Simulation summary

Task: estimate the r2SCAN meta-GGA result for CZr₂ (R3̄m).
Answer: cell parameter a 3.339 Å, lattice parameter c 16.16 Å, crystallographic density Dx 6.209 g/cm³, mean NN distance 2.299 Å and shortest interatomic distance d_min 2.299 Å

Task: estimate the PET-OMat-S (machine-learned potential) result for Au₆Mn₂Pd₃ (C2/m).
Answer: Hill-averaged shear modulus GH 39.18 GPa, E_VRH 106.9 GPa, VRH Poisson's ratio 0.365, longitudinal acoustic velocity (polycrystalline average) 3.542 km s⁻¹, transverse wave speed cT in a polycrystalline solid 1.635 km s⁻¹ and elastic Debye temperature θD 215.0 K

Q: What does DFT (PBEsol) give for the (100) surface of ordered ZnS₀.₆Se₀.₄ (Imm2) (thickness t = 7.7 Å)?
A: The electron affinity is 3.7 eV.

Q: What does HSE06 hybrid DFT give for a film, in (010) orientation, of AsNiSc₂ (approximately 9 Å thick, indexed in the ordered unit cell, with Pd on the outermost Ni sites)?
A: The magnetic moment per atom is 0.1 Bohr magnetons per atom.

Task: estimate the r2SCAN meta-GGA result for the (101̄0) surface of AlCCrTa (P6₃mc) (thickness t = 7.7 Å).
Answer: magnetic moment per atom 0.5 Bohr magnetons per atom

Q: What does HISS give for the (10-11) surface of CoAs2O6 (P-31m) (6.1 Å film) (remark: not the ground state)?
A: The ionization potential (IP) is 9.3 eV.

Q: What does DFT (PBEsol) give for the (100) surface of SmSF (P4/nmm) (5.8 Å film)?
A: The surface energy γ is 0.7 J m-2.

Task: estimate the r²SCAN+SOC result for CsIF6 (R-3) (remark: doubtful).
Answer: hole eff. mass (directional harmonic avg.) 4.444 m_e

Task: estimate the HSE06 hybrid DFT result for the (101̄0) surface of CuMg₅ (P6̄2m) (thickness t = 18.4 Å).
Answer: calculated band gap 0.0 eV

Task: estimate the DFT (PBEsol) result for a B atom occupying a Ga lattice site (B(Ga)) (site 4 of 6) in AsGa₆N₃P₂ (Pm) (1 in every 12 substituted).
Answer: substitution energy 0.5 eV

Task: estimate the DFT-LDA result for the (11-20) surface of InGaF6 (R-3) (7.8 Å film).
Answer: ionization potential (IP) 10.0 eV

Task: estimate the r2SCAN meta-GGA result for the (110) surface of Fe₄Mn₃ (C2/m) (thickness t = 3.8 Å) (remark: doubtful).
Answer: vacuum work function 4.5 eV